First-principles data

Calculations on CuGa2O4 (space group P4122) with DFT-r2SCAN yield a Ga–O nearest-neighbor distance of 1.84 Å and a Cu–O nearest-neighbor distance of 1.97 Å.
Calculations on ZnBeTe2 (space group No. 8) with r2SCAN+rVV10 yield a per-atom electron population of the occupied Zn(3d) states of 10, an occupied Zn 3d band center relative to the valence band maximum of -7.00 eV, a per-atom electron population of the occupied Te(5s) states of 1.6, an occupied Te 5s band center relative to the valence band maximum of -11.31 eV, a per-atom electron population of the occupied Te(5p) states of 4.6 and an occupied Te 5p band center relative to the valence band maximum of -2.73 eV.
Calculations on Ba2MnUO6 (space group No. 225) with r2SCAN+U yield a K/G of 2.09, a longitudinal wave velocity of 5.12 km/s, a transverse sound velocity of 2.77 km/s, an average acoustic velocity of 3.09 km/s, a T_Debye of 371 K and a minimum lattice thermal conductivity of 0.96 W/(m K).
Calculations on CaAg4Au8 (space group No. 139) with DFT-r2SCAN yield a formation energy of -0.2 eV per atom.
With DFT-r2SCAN, we obtain for rhombohedral EuOF an electron density-of-states effective mass of 9.3 m0, an effective density of states in the conduction band at room temperature of 7.1e+20 cm⁻³, an energy separation to the next conduction band of the same spin of 0.00 eV, an effective mass of holes of 11 m0, a m*_DOS,h of 7.3 m0 and an effective density of states for holes at room temperature of 5e+20 cm⁻³.
Calculations on LiCuGa2S4 (space group No. 82) with DFT-HSE06 yield a theoretical smallest direct band-gap energy E_g,dir of 2.95 eV and a theoretical fundamental gap including spin–orbit effects of 2.94 eV.
Calculations on RbAg2PSe2S2 (space group No. 5) with r2SCAN+rVV10 yield a mean Bader effective charge Q_B of Rb of 0.81 e, a mean Bader effective charge Q_B of Ag of 0.37 e, a mean Bader effective charge Q_B of P of 1.02 e, a mean Bader effective charge Q_B of Se of -0.50 e and a mean Bader effective charge Q_B of S of -0.78 e.
With r2SCAN + SOC, we obtain for C16H15NOS (space group No. 9) a spin splitting ΔE_VB of 0.00 meV and a magnitude of the conduction-band spin splitting of 0.00 meV.
Calculations on Nb4CoGe (space group No. 124) with DFT-r2SCAN yield an imaginary dielectric function ε_2 (interband only) at 3 eV of 21 and an imaginary dielectric function ε_2 (interband only) at 5 eV of 12.
Calculations on Na4CuPt3O8 (space group No. 12) with DFT-r2SCAN yield a net magnetization of 0.0 Bohr magnetons per atom.
With DFT-r2SCAN, we obtain for Na5PoO6 (space group No. 12) a volume of 13 Å^3/atom.
Calculations on Cs2PtI4 (space group No. 139) with DFT-HSE06 yield a theoretical smallest direct band-gap energy E_g,dir of 2.62 eV, a theoretical fundamental gap including spin–orbit effects of 2.35 eV and a theoretical spin-orbit-corrected direct band-gap energy of 2.35 eV.
Calculations on CsTlRhF6 (space group No. 149) with DFT-HSE06 yield a max abs(m) in Rh atomic spheres of 0.58 μB.
Calculations on β-DyAl3 (space group No. 166) with DFT-r2SCAN yield a density of states at the Fermi level of 0.27 per eV per atom.
With DFT-r2SCAN, we obtain for Mg2Pd3Sn3 (space group No. 193) a width of the photon-energy range with hyperbolic dispersion of 0.00 eV and an average interband ε₂ between 800 and 2500 nm of 44.
With r2SCAN + SOC, we obtain for CsNaPbO3 (space group No. 63) a spin splitting ΔE_VB of 0.00 meV, a linear-in-k valence-band spin-splitting parameter of 0.00 eV Å, a magnitude of the conduction-band spin splitting of 0.00 meV and a conduction band spin splitting parameter α_c of 0.00 eV Å.
With DFT-r2SCAN, we obtain for CrFe2Pt (space group No. 139) a density of states at the Fermi level of 0.52 per eV per atom.
Calculations on URuSn (space group P-62m) with DFT-r2SCAN yield a PDOS(E_F) of uranium 6d orbitals per eV per atom of U of 0.20, a PDOS(E_F) of uranium 5f orbitals per eV per atom of U of 1.02, a PDOS(E_F) of ruthenium 4d orbitals per eV per atom of Ru of 0.24, a PDOS(E_F) of tin 5s orbitals per eV per atom of Sn of 0.009 and a PDOS(E_F) of tin 5p orbitals per eV per atom of Sn of 0.13.
With DFT-r2SCAN, we obtain for Hf6N (space group No. 163) (remark: metallic, and in good metals electrons carry most of the heat) a K/G of 1.86, a longitudinal wave velocity of 4.17 km/s, a transverse sound velocity of 2.33 km/s, an average acoustic velocity of 2.60 km/s, a T_Debye of 287 K and a minimum lattice thermal conductivity of 0.68 W/(m K).
With r2SCAN+U, we obtain for Ni2HfSnO6 (space group No. 146) a mean Bader effective charge Q_B of Ni of 1.31 e, a mean Bader effective charge Q_B of Hf of 2.73 e, a mean Bader effective charge Q_B of Sn of 2.58 e and a mean Bader effective charge Q_B of O of -1.32 e.
Calculations on YTaSi (space group No. 139) with DFT-r2SCAN yield a volume of 21 Å^3/atom.
Calculations on K2MgMo2O8·2H2O (space group No. 2) with DFT-r2SCAN yield a m_e* at 9° from [110] of 2.5 m0, a m_e* at 7° from [1−10] of 3.5 m0 and an effective mass of electrons at an angle of 9° to the normal of the ab plane of 13 m0.
Calculations on Nb3CTe3 (space group No. 11) with DFT-r2SCAN yield a volume of 21 Å^3/atom.
Calculations on CsNaTcF6 (space group No. 163) with DFT-r2SCAN yield an EFG V_zz (Cs) of -8.22 ×10²¹ V/m², a (V_xx − V_yy)/V_zz at the Cs site of 0.00, a magnitude of C_Q(Cs) of 0.682 MHz, a highest Cs NQR frequency of 0.146 MHz, an EFG V_zz (Na) of 0.66 ×10²¹ V/m² and a (V_xx − V_yy)/V_zz at the Na site of 0.00.